Simulation summary

r2SCAN+rVV10 run on Pca2_1 ZrO2:Mo with 6.25% Mo and 3.12% charge-compensating vacancies, both on the cation sublattice, zero external stress, random alloy modelled by one Zr29Mo2O64 SQS (remark: not checked against measurements) finished: arithmetic mean of the Voigt and Reuss bulk moduli = 164 GPa, Hill average of the shear modulus, μH = 93 GPa
HSE06 ΔSCF on r2SCAN+rVV10 geometries run on clean amorphous InGaZnO4, C atom (bonded to 2 H and C, and to Ga of the surface) of intact adsorbed (3-dimethylaminopropyl)dimethylindium, adsorption density 0.86 nm⁻² (remark: its lab check passed, but had no case like this; one small patch, and a learned potential made the glass; partly dissociated, with a bond stretched by over 18%; at best metastable, as a reacted form is lower) finished: C 1s XPS peak position on a binding-energy scale zeroed at the adsorbate-free surface's vacuum level and calibrated with one measured line = 289.35 eV
r2SCAN ΔSCF on r2SCAN+rVV10 geometries run on bare Ru(0001), C atom (in CO; bonded to O, and to Ru of the surface; one of 2 alike) of the adsorbed product of the step Co(C5H5)(CO)* → Co(C5H5)* + CO* (earlier: CoCp(CO)2 dissociates at its bond to CO), coverage 0.99 per nm² (remark: its lab check passed, but had no case like this; not fully relaxed in its magnetic state; may be in another magnetic state; the product may have lower forms) finished: C 1s core-level binding energy relative to EF (calibrated against one experimental peak) = 285.61 eV
rev-vdW-DF2 run on atomic Cl adsorbed on Si-terminated tetragonal MoSi2(112) precovered with 4.0 N(CH3)2 per nm², A = 1.24 nm² (remark: this method missed its lab check on clean surfaces) finished: E_ads (negative if bound) = -3.60 eV, shift in adsorption energy vs. the clean surface (positive if weaker) = 0.17 eV
HSE06 run on HZO (P21), As dopant on an O site, ordered alloy, Wyckoff position 2a, neighbors: 2 Zr + 1 Hf + 1 O, mean distance 2.21 Å (remark: the host's gap may be too narrow; not checked against measurements) finished: transition level ε(3+/5+) measured from the VBM = 2.29 eV, transition level ε(3+/5+) measured down from the CBM = 3.45 eV, transition level ε(+/3+) measured from the VBM = 2.66 eV, transition level ε(+/3+) measured down from the CBM = 3.09 eV
scalar-relativistic MP2 run on isolated Ne⁰–Ru⁰ atom pair, lowest-energy spin-unrestricted solution found (remark: unlike r2SCAN's) finished: net number of unpaired electrons at 0.25 Å = 0.00, net number of unpaired electrons at 0.3 Å = 0.00
r2SCAN+rVV10 run on otherwise clean Si(001)-2×1 under +1.5% in-plane strain, reaction H* + H* → H2(g) (recombinative desorption) at the two atoms of one dimer (Si-H and Si-H), surface supercell of 2.44 nm² (remark: not checked against measurements) finished: energy of reaction to the separated products = 2.13 eV, energy of reaction to the adsorbed products (desorption not included) = 2.08 eV, desorption energy of the gas-phase product = 0.06 eV
transition-state theory on optB88-vdW//r2SCAN+rVV10 run on non-crystalline SiO2 with 4.1 surface OH groups per square nanometer, chlorotrimethylsilane adsorbed, cell footprint 1.45 nm², gas pressure set to 10 Pa (remark: not checked against measurements; one patch of a glass that a learned potential made; the slab has a lower form) finished: log10 of the equilibrium site occupancy (fraction of sites) by the intact molecule at 250 °C, neglecting reactions = -2.7
ωB97X-D3(BJ) run on gaseous InHI2⁻, doublet, anion of: hydridodiiodoindium finished: harmonic vibrational wavenumber (mode 1 of 6, in increasing order) = 46 cm^-1, harmonic vibrational wavenumber (mode 2 of 6, in increasing order) = 163 cm^-1, harmonic vibrational wavenumber (mode 3 of 6, in increasing order) = 174 cm^-1, harmonic vibrational wavenumber (mode 4 of 6, in increasing order) = 420 cm^-1, harmonic vibrational wavenumber (mode 5 of 6, in increasing order) = 445 cm^-1, harmonic vibrational wavenumber (mode 6 of 6, in increasing order) = 1599 cm^-1
transition-state theory on ωB97M-V//r2SCAN+rVV10 run on non-crystalline Al2O3 with 7.2 surface OH groups per square nanometer, reaction O-H* + MoCp2H2 → O-MoH2(C5H5)* + CpH (MoCp2H2 = bis(cyclopentadienyl)dihydridomolybdenum) at a full inhibitor layer of (dimethylamino)trimethylsilane (bound by SiMe3(NMe2) + H* → SiC3H9* + C2H7N; 2.7 per nm²), cell footprint 1.11 nm², gas pressure set to 10 Pa (remark: not checked against measurements; from a constrained structure, not a true saddle; one patch of a glass that a learned potential made; the slab has a lower form; with estimated vibrations) finished: decadic logarithm of the rate coefficient in s⁻¹ for reaction out of the adsorbed state at 250 °C = -32.3
PBEsol run on HfO2 with the monoclinic P21/c structure and dual cation substitution by Lu (3.12%) and Ta (3.12%), zero external stress, random alloy modelled by one Hf30LuTaO64 SQS (remark: not checked against measurements) finished: calculated band-gap energy (counting any defect levels) = 3.59 eV
HSE06 ΔSCF run on a-Al2O3/a-InGaZnO4 stack, O atom (bonded to 1 Ga at 1.91 Å, 2 Zn at 2.02 to 2.27 Å and 1 In at 2.25 Å; 2.4 Å from the defect's centre; 5.1 Å into the amorphous InGaZnO4 from the interface) at an O vacancy (charge 0; 6.4 Å into the amorphous InGaZnO4 from the interface) in a stack (remark: atoms' shifts narrowly missed their lab check; one small model of the interface) finished: O 1s chemical shift relative to the same atom in the absence of the defect = 0.67 eV
r2SCAN-D4/SMD//B3LYP-D4 with no outer waters run on [VO(O2)(OH)(H2O)3](aq) + H2O2 ⇌ [VO(HO2)(O2)(H2O)](aq) + 3 H2O, ligand, in any protonation state: peroxide (remark: not checked against measurements, and ωB97M-V/SMD's mean absolute error on binding constants is 8.1 log units) finished: log_10 K (25 °C) = 8.9
DD-RSH-CAM run on bixbyite indium(III) oxide, interstitial Co (remark: a lower state may be missing; this method missed its lab check on levels) finished: ZPL of the conduction-band-to-defect transition (initial charge state +3) = 2.61 eV, Franck-Condon shift dFC for capture of an electron by a center of charge +3 = 1.26 eV, mean energy of the phonons coupled to electron capture by a center of charge +3 = 59 meV, lower limit of the Huang-Rhys parameter for electron capture at q = +3 = 21.4, classical CC-diagram barrier to nonradiative electron trapping by a defect of charge +3 = 0.36 eV, emission peak energy for radiative electron capture in charge state +3 = 1.35 eV
transition-state theory on rev-vdW-DF2//r2SCAN+rVV10 run on bare Mo(110), reaction C4H7O* → C3H7* + CO* at a full inhibitor layer of butanoic acid (bound by nPrCOOH → C4H7O* + O* + ½ H2; 3.9 per nm²), 1.54 nm² cell (remark: r2SCAN+rVV10 missed its lab check on layers' densities and losses; the products may lie far above their lowest places) finished: log10 of the reverse rate constant in s⁻¹ at 250 °C = 12.9
r2SCAN run on oxygen vacancy with 2 incorporated hydrogen atoms near the interface of amorphous HfO2 on amorphous InGaZn4O7, 6.7 Å into the a-InGaZn4O7 from interface 1 (remark: one site in one model; one charge is only metastable; the glass itself may hold the carrier; the passivant doesn't stay bonded at the defect; includes a wider rearrangement of the stack; the same calculation in HSE06 missed its lab check) finished: defect level (+4/+2) above EV of a-InGaZn4O7 = 1.56 eV
HSE06 run on one N atom replacing one O atom in amorphous In-Ga-Zn oxide (In:Ga:Zn atomic ratio 4:2:3), O site originally coordinated by Ga (1.85 Å) and two In (2.09 and 2.14 Å) (remark: a learned potential made the glass; not checked against measurements, and a related check on crystals missed; one site in one model; includes a lasting rearrangement of the glass) finished: O vacancy filling energy relative to ½N2 (q = 0 empty, q = -1 filled, EF at the CBM, negative if exothermic) = 0.70 eV, O vacancy filling energy relative to ½N2 (q = +2 empty, q = -1 filled, EF at the CBM, negative if exothermic) = 0.80 eV
PBEsol run on interfacial Mn in the Mo(110)/Ta-TaN(0001) coincidence interface (Ta-terminated TaN, WC structure type), Γ = 1/1.05 atoms/nm², 15:14 interface supercell, twisted by 0.4°, TaN lattice strained 1.4% and -0.7% (remark: the same calculation in r2SCAN missed its lab check; an idealized interface, with no sites tried inside the TaN) finished: Rice-Wang ΔW_sep per solute, solute retained on the cleaved Mo surface (< 0 embrittling) = -0.20 eV
RPBE run on zirconium disilicide (Cmcm), Co dopant on a Si site, Si 4c site with nearest-neighbor Si at 2.60 Å (remark: not checked against measurements; it's magnetic in only some functionals) finished: formation energy relative to the most stable Co site in the extreme Zr-rich limit, where a native defect has zero formation energy = 0.04 eV, formation energy relative to the most stable Co site in the extreme Si-rich limit, where a native defect has zero formation energy = 1.82 eV, formation energy relative to the most stable Co site, at the midpoint of the chemical potential range = 0.04 eV
r2SCAN-D4/SMD//B3LYP-D4 run on H2O + SiH4 → SiH3(OH) + H2 (in water), non-ionized species at 1 mol·L⁻¹ in pure water, solvent not modeled explicitly (remark: checked against only a few measurements) finished: ΔrG(25 °C) = -58.9 kJ mol⁻¹
r2SCAN-D4/SMD//B3LYP-D4 with no outer waters run on aqueous conversion of [In(C3H11N2)(OH)(H2O)4]³⁺ (octahedral, singlet, ligand bound by 1 amine N, protonated at amine N) to [In(C3H11N2)(OH)(H2O)5]³⁺ (pentagonal bipyramidal, singlet, ligand bound by 1 amine N, protonated at amine N), balanced by liquid water; ligand, in any protonation state: 1,3-diaminopropane (remark: not checked against measurements) finished: standard-state Gibbs free energy change (25 °C) = 24.5 kJ mol⁻¹
r2SCAN on HSE06 geometries run on β-Si3N4 (P63/m), Al on Si's site next to a vacancy of N, charge +1, spin 1/2, on the N site with 3 Si at a mean 1.73 Å, about Cs symmetry (remark: this charge is never the stable one) finished: spin population summed over all Al atoms = 0.08 electrons, spin population summed over all N atoms = 0.36 electrons, spin population summed over all Si atoms = 0.56 electrons
r2SCAN run on amorphous oxide with a metal composition of In:Ga:Zn = 5:1:3, O atom (bonded to 1 In, 1 Ga and 2 Zn; 2.67 Å from the defect) at interstitial H (charge -1; as a hydroxyl; nearest metals Ga at 2.4 Å, In at 2.4 Å, In at 2.7 Å, Ga at 2.9 Å and In at 2.9 Å) (remark: such values missed their lab check; a learned potential made the glass; the structure isn't a minimum in HSE06; metals trap two of the electrons, and in HSE06 such forms are almost never as stable as charge +1; includes a lasting rearrangement of the glass) finished: electric quadrupole coupling constant C_Q of the O-17 nucleus = 3.11 MHz, asymmetry parameter of the nuclear quadrupole interaction = 0.55
r2SCAN+rVV10 run on shorted SrRuO3(001)/BaTiO3(001)/SrRuO3(001) MFM stack (tetragonal P4mm ferroelectric, SrO electrode termination), 17 cation planes thick, ending in TiO2, at -3% biaxial strain, cubic perovskite SrRuO3 strained to fit the film, abrupt single-domain model, at the interface that the polarization points away from (remark: not checked against measurements) finished: N_contacts/A for Ti(film)–Sr(electrode) = 27.0 per nm², smallest interatomic separation between film-side Ti and electrode-side Sr = 3.36 Å, mean interfacial bond length between film Ti and electrode Sr = 3.36 Å, N_contacts/A for Ba(film)–Sr(electrode) = 6.8 per nm², smallest interatomic separation between film-side Ba and electrode-side Sr = 4.02 Å, mean interfacial bond length between film Ba and electrode Sr = 4.02 Å
HSE06 on r2SCAN geometries run on amorphous Ga2O3 (a-Ga2O3), O atom (bonded to 3 Ga; 2.90 Å from the defect) at an O vacancy holding one H (charge -1; as H on metal; the missing O was bonded to 3 Ga; nearest metals Ga at 1.3 Å, Ga at 1.6 Å, Ga at 2.6 Å, Ga at 3.5 Å and Ga at 3.5 Å) (remark: such values missed their lab check; a learned potential made the glass; metals trap two of the electrons, and in HSE06 such forms are almost never as stable as charge +1) finished: electric quadrupole coupling constant C_Q of the O-17 nucleus = 5.37 MHz
r2SCAN run on zinc-blende GeSi, Si vacancy next to interstitial F, chemically ordered alloy, total spin moment of 1 μ_B in the 0 charge state and 2 μ_B in the -1 charge state (remark: the same atoms are lower as another defect; the spin is unsure; such values missed their lab check) finished: Franck–Condon relaxation energy in charge state 0 after a vertical transition from charge state -1 = 0.08 eV, Huang–Rhys factor S for relaxation in charge state 0 from the geometry of charge state -1 = 6.0, effective vibrational energy ħΩ of the charge 0 state along the 0/-1 configuration coordinate = 13 meV, Franck–Condon relaxation energy in charge state -1 after a vertical transition from charge state 0 = 0.10 eV, Huang–Rhys factor S for relaxation in charge state -1 from the geometry of charge state 0 = 7.2, effective vibrational energy ħΩ of the charge -1 state along the 0/-1 configuration coordinate = 14 meV
B2GP-PLYP-D3(BJ)//ωB97X-D3(BJ) run on gas-phase dissociative electron attachment e⁻ + PdCp(allyl) → Pd(allyl) + Cp⁻ (remark: not checked against measurements) finished: 0 K thermochemical limit for the reaction = 1.63 eV
RPBE//rev-vdW-DF2 run on CH3O/Al3Ti(110) (Al-terminated) (remark: the same calculation in rev-vdW-DF2 missed its lab check) finished: reaction energy to form it from the gases CH4, H2O and H2 = 0.37 eV
B2GP-PLYP-D3(BJ)//ωB97X-D3(BJ) run on gaseous Al(O2CH), name: (formato)aluminium (remark: not checked against measurements; the ion is at best metastable) finished: AEA with rearrangement upon electron attachment = 0.11 eV, vertical detachment energy of the isomerized anion = 0.47 eV
r2SCAN+rVV10 run on wurtzite AlN with 20.8% B on the cation sublattice, zero external stress, random alloy modelled by one Al38B10N48 SQS finished: ε⊥^S (static, E ⊥ c) = 8.82, low-frequency dielectric constant for E ∥ c, clamped cell = 10.56
one-shot HSE06 on r2SCAN+rVV10 orbitals and geometries run on a free-standing (111) film of 4 cation layers cut from non-polar orthorhombic (Pbcn) HfO2, indexed on a 4.9 × 5.7 × 5.2 Å cell, bare (remark: this method missed its lab check; it may have no barrier to the lower form; only metastable; the k-mesh can miss a band edge) finished: ionisation energy from the bulk band edge (mean of both faces) = 8.59 eV
r2SCAN on r2SCAN+rVV10 geometries run on non-crystalline Zr2Al2O7, reaction Zr-O + H2O → Zr-OH + H-O of one molecule with one Zr-O bond, scission of a representative 2.06 Å bond, with 8 O around the attacked zirconium and 3 Zr around the leaving oxygen, whose other bonds lie 111° and 121° from it (remark: barely checked against measurements; a learned potential made the glass; other bonds change too; probably about 0.2 eV too low, to judge by coupled cluster on molecules; the search is unsure in glasses with a metal; the highest of 2 saddles; the attacked bond doesn't fully break; a higher saddle may lie on the way) finished: saddle-point energy (isolated molecule + pristine glass taken as zero) = 2.19 eV